Computed values

At the RPBE//rev-vdW-DF2 level, the reaction Ti(CH3CH(CH3)O)4(g) + 3 [Al(CH3)2Cl]2(g) → Al3Ti(s) + 3 Al(CH3)Cl2(g) + 4 CH3CHCH2(g) + 5/3 CH3CCH(g) + 4 CO(g) + 73/6 H2(g) (remark: this method missed its lab check, putting depositions too far uphill) shows an electronic contribution to the reaction energy of 20.02 eV, a reaction free energy ΔG(T = 200 °C, pi = 1 bar for each gas) of 3.70 eV, a reaction free energy ΔG(T = 300 °C, pi = 1 bar for each gas) of 0.91 eV and a reaction free energy ΔG(T = 400 °C, pi = 1 bar for each gas) of -1.89 eV.
At the rev-vdW-DF2//r2SCAN+rVV10 level, the ligand transfer F* + CH3COCl → Cl* + CH3COF, which hands Cl to a top Ga atom (originally bonded to 3 F and 2 O) on fluorinated beta-Ga₂O₃(010), 11.6 F/nm² (1.37 nm² cell) (remark: not checked against measurements; the ligand ends on another atom; the surface is metastable, as it has a lower form) shows a reaction energy from the most strongly bound state found to the separated products of 0.86 eV.